Crystal; Symmetry; Case; Method; Density of states within about 0.4 eV of the Fermi energy [states/eV per atom]
BaNi3Ge2; P63/mmc; In-on-Ge substitution (In_Ge), 1 in 12; HSEsol; 0.446
Ba2ScHfO6; Fm-3m; neutral Sc-on-Ba antisite, 30-atom cell; DFT-PBEsol; 0.604